Computed values

Within r2SCAN+rVV10, the layered Ruddlesden-Popper perovskite Ca₄Sn₃O₁₀ (unstressed P21/c phase, ideal Ruddlesden-Popper setting with a ≤ b) (remark: not checked against measurements; the Ruddlesden-Popper cell can't hold tilts that may lower it) is found to have an average bond angle at the anions bridging octahedra of 146.6 degrees and a max. cell-angle deviation from 90° of 1.7 degrees.

the layered Ruddlesden-Popper perovskite Sr₃Zr₂O₇ (sp. gr. Cmc21, zero external stress, indexed on the ideal Ruddlesden-Popper cell, b ≥ a) was studied in r2SCAN+rVV10 (remark: not checked against measurements), where its average bond angle at the anions bridging octahedra equals 157.4 degrees.

Within DFT-PBEsol, the layered Ruddlesden-Popper perovskite Ba₃Ti₂O₇ (stress-free, space group Fmm2, the ideal Ruddlesden-Popper cell's axes a ≤ b) (remark: not checked against measurements) is found to have an average bond angle at the anions bridging octahedra of 175.4 degrees and a max. cell-angle deviation from 90° of 0.1 degrees.

Within r2SCAN+rVV10, the layered Ruddlesden-Popper perovskite Sr₄Zr₃O₁₀ (unstressed P21/c phase, ideal Ruddlesden-Popper setting with a ≤ b) (remark: not checked against measurements; the Ruddlesden-Popper cell can't hold tilts that may lower it) is found to have an average bond angle at the anions bridging octahedra of 157.0 degrees and a max. cell-angle deviation from 90° of 0.3 degrees.

Within DFT (LDA), (La, Al) co-substituted perovskite CaTiO₃ (4 La on Ca sites and 4 Al on Ti sites per 8 formula units) (single stress-free SQS cell, P1, axes a_pc ≤ b_pc ≤ c_pc) (remark: not checked against measurements; the perovskite cell's tilts and polarity may come from its cation order) is found to have an average bond angle at the anions bridging octahedra of 161.3 degrees and a max. cell-angle deviation from 90° of 0.2 degrees.

Within DFT (LDA), the layered Ruddlesden-Popper perovskite Ba₂TiO₄ (unstressed I4/mmm phase, ideal Ruddlesden-Popper setting with a ≤ b) (remark: not checked against measurements; functionals give different space groups) is found to have an average bond angle at the anions bridging octahedra of 180.0 degrees.

the layered Ruddlesden-Popper perovskite Ca₄Ti₃O₁₀ (unstressed P21/c phase, ideal Ruddlesden-Popper setting with a ≤ b) was studied in DFT (LDA) (remark: not checked against measurements; the Ruddlesden-Popper cell can't hold tilts that may lower it), where its average bond angle at the anions bridging octahedra equals 154.4 degrees and its max. cell-angle deviation from 90° equals 0.8 degrees.

LaGaO₃ (perovskite) (relaxed to zero stress, Pnma symmetry, referred to the pseudocubic cell with a ≤ b ≤ c) was studied in DFT (LDA) (remark: not checked against measurements), where its average bond angle at the anions bridging octahedra equals 158.1 degrees and its max. cell-angle deviation from 90° equals 0.2 degrees.